Calculated properties

thermal (plasma-free) ALD of Mo on Mo(110), MoCl4 + (CH3)3CNH2 chemistry (doses: 10 Pa for 2 s then 100 Pa for 10 s, with 5 s purges) was studied in a mean-field microkinetic model on rev-vdW-DF2 (worse than guessing on published processes) (remark: this model missed its lab check; no growth of Mo, with solid MoCl2 favoured; that may be false, as this functional puts deposition too far uphill), where its net Mo deposition per ALD cycle at 400 °C equals 0.00 atoms/nm².

the thermal ALD cycle Mo(C6H6)2 → purge → SiHCl3 → purge → H2 → purge for MoSi2 on Si-terminated MoSi2(112) of the tetragonal phase (doses: 10 Pa for 2 s then 100 Pa for 10 s then 100 Pa for 10 s, with 5 s purges) was studied in a mean-field microkinetic model on optB88-vdW//rev-vdW-DF2 (worse than guessing on published processes) (remark: this model missed its lab check; the model has no sink for the precursor's carbon, so any that stays limits growth; some by-products' volatility is assumed; no growth of MoSi2; that may be false, as this functional puts deposition too far uphill; the lack of growth may be false, as a ligand can't leave in the model), where its net Mo deposition per ALD cycle at 100 °C equals 0.00 atoms/nm² and its net Si deposition per ALD cycle at 100 °C equals 0.00 atoms/nm².